Computed values

1. hexagonal AuReN₂(10-12) slab (space group P6₃/mmc): r2SCAN electron work function 5.3 eV
2. hexagonal Hf₂GeB₂(11-20) slab (space group P6₃/mmc): r2SCAN electron work function 3.3 eV
3. La2Sc3O7 (space group C2/m), (20-3) surface: r2SCAN electron work function 3.1 eV
4. Ce3Y5O13 (space group R-3), (0001) surface: r2SCAN electron work function 3.4 eV
5. MoPt2-type VPt₂(110) slab: r2SCAN electron work function 5.0 eV
6. tetragonal ScZrPd(001) slab (space group P4/nmm): r2SCAN electron work function 3.5 eV
7. hexagonal LuPtP(11-22) slab (space group P-6m2): r2SCAN electron work function 4.1 eV
8. CaBeC (space group P4/nmm), (001) surface: r2SCAN electron work function 2.9 eV
9. orthorhombic HfNiSi(210) slab (space group Pnma), spin-paired calculation: r2SCAN electron work function 4.4 eV
10. orthorhombic Ta₃NbSi₂(110) slab (space group Fmm2): r2SCAN electron work function 4.0 eV
11. tetragonal ZrPt₅Si(001) slab (space group P4/mmm): r2SCAN electron work function 5.2 eV
12. monoclinic NiIrAs₂Se₂(010) slab (space group Pc): r2SCAN electron work function 5.0 eV
13. cubic Rh₂ZnGa(210) slab (space group Fm-3m): r2SCAN electron work function 4.4 eV
14. rhombohedral Na₂Hf₆N₇(0001) slab (space group R-3m): r2SCAN+rVV10 electron work function 3.7 eV
15. KMo3N4 (space group P-3m1), (0001) surface: r2SCAN electron work function 2.4 eV
16. L10 PdAu(201) slab: r2SCAN electron work function 5.2 eV
17. PdZrTe (space group P4/nmm), (001) surface: PBEsol electron work function 4.7 eV
18. orthorhombic PdSnTe(001) slab (space group Pbca): r2SCAN electron work function 5.0 eV
19. orthorhombic RhCuGa₂(221) slab (space group Cmme): r2SCAN+rVV10 electron work function 4.6 eV
20. tetragonal Sc₅Ir₄Ga(201) slab (space group P4/m): r2SCAN electron work function 3.8 eV
21. hexagonal Pr₃Nd₂Ge₃(11-22) slab (space group P6₃/mcm): r2SCAN electron work function 3.2 eV
22. MgZrAl2 (space group P4/mmm), (211) surface: r2SCAN electron work function 3.8 eV
23. orthorhombic SrPt₅Ge₂(103) slab (space group Immm): r2SCAN electron work function 4.2 eV
24. η2-CuAl(10-1) slab: r2SCAN electron work function 4.4 eV